First-principles data

- ZrNa2S3 [C2/m]: HSE theoretical E_g 2.7 eV
- Bi12Mn6Mg6BaCs5 [Pmm2]: r²SCAN E_form -0.4 eV/atom
- VSCl [C2/m], (100) surface: r²SCAN+rVV10 valence band maximum below the vacuum level 5.8 eV
- AlScP2 [P3m1]: r²SCAN+rVV10 D_calc 2.84 g/cc, cohesive energy E_c 4.92 eV/atom, total DOS at the Fermi energy 0.126 per eV per atom
- Fe5Nb2Zr [P63mc], (10-11) surface: r²SCAN surface energy per unit area 2.6 J m-2
- Bi2Sr2O7 [Imma]: r²SCAN+rVV10 magnetic moment per atom 0.0 μ_B/atom
- SiTe4 [C2/m], spin polarisation off: r²SCAN+rVV10 cell volume per atom 33 Å3/atom
- Ba2Sb2Te5 [I4/mmm]: r²SCAN D_calc 6.00 g/cc, formation energy with respect to competing phases 230 meV/atom, cohesive energy E_c 3.06 eV/atom, total DOS at the Fermi energy 0.64 per eV per atom
- Ti2NiLa4N7 [P42/mmc]: r²SCAN D_calc 6.31 g/cc, formation energy with respect to competing phases 6 meV/atom, cohesive energy E_c 6.05 eV/atom, total DOS at the Fermi energy 0.07 per eV per atom
- Pd5Te3 [Cmcm]: r²SCAN+rVV10 cell volume per atom 19 Å3/atom
- B2SeS2 [Cc]: r²SCAN+rVV10 magnetic moment per atom 0.0 μ_B/atom
- Cu3LaSb2 [P4/nmm]: r²SCAN+rVV10 theoretical E_g 0.0 eV
- Al2Mn4B4O12Te [I-42m], (100) surface: r²SCAN+U surface energy per unit area 1.4 J m-2
- GeTcO4 [P21/c]: r²SCAN magnetic moment per atom 0.0 μ_B/atom
- InNaPo2 [R-3m]: r²SCAN D_calc 6.97 g/cc, formation energy with respect to competing phases 72 meV/atom, cohesive energy E_c 2.47 eV/atom, total DOS at the Fermi energy 0.11 per eV per atom
- MoNiCuO5 [C2/c]: r²SCAN maximum magnetic moment on an individual atom 1.58 μB, volume magnetization μ_0M 0.00 T
- ZrGe7 [Cmcm]: r²SCAN E_form -0.1 eV/atom
- Cs4H2Te [Cmmm]: r²SCAN+rVV10 D_calc 3.50 g/cc, formation energy with respect to competing phases 97 meV/atom, cohesive energy E_c 2.11 eV/atom
- PdRh2Si3 [P21/c]: r²SCAN D_calc 7.79 g/cc, formation energy with respect to competing phases -7 meV/atom, total DOS at the Fermi energy 0.18 per eV per atom
- NiZnLa2S5 [Pnma]: r²SCAN+rVV10 E_form -1.7 eV/atom
- Sr2MgGe2O7 [P-421m]: the RPA on formation and cohesion (on r²SCAN's orbitals) cohesive energy E_coh from ACFDT-RPA 5.13 eV/atom, formation energy from exact exchange plus RPA correlation (EXX+RPA) -2.68 eV/atom
- AgPd3Ge [P4/nmm]: r²SCAN cell volume per atom 16 Å3/atom
- Be4MgCN2 [R-3m]: r²SCAN cell volume per atom 7 Å3/atom
- Zn3BN3 [P-6]: r²SCAN cell volume per atom 13 Å3/atom
- InHfPo [P4/nmm]: r²SCAN+rVV10 E_form -0.3 eV/atom
- Nb8Fe15Ru [R-3m]: r²SCAN cell volume per atom 14 Å3/atom
- Ga5Ge2Bi [Pm]: r²SCAN E_form 0.1 eV/atom
- Li2CdGeSe4 [Pmn21]: r²SCAN+rVV10 cell volume per atom 24 Å3/atom
- RuW [P-6m2]: r²SCAN D_calc 16.08 g/cc, cohesive energy E_c 7.00 eV/atom, total DOS at the Fermi energy 0.772 per eV per atom
- Li2MnO6 [R-3]: r²SCAN+U maximum magnetic moment on an individual atom 2.56 μB, volume magnetization μ_0M 0.00 T, energy of the lowest non-ferromagnetic order relative to the ferromagnetic state -27 meV per magnetic atom
- SnMn4Ti2Ge [P4/mmm], double counting: fixed, bands: pbesol, kelvin: 600: PBEsol+DMFT at 600 K with a fixed double counting magnetic-ion PDOS normalized to the total DOS at the poorer DMFT gap edge (0 when the gap is absent or determined by a wide band) 0.00 %
- Ni2MoSe5 [P-3]: r²SCAN+rVV10 magnetic moment per atom 0.0 μ_B/atom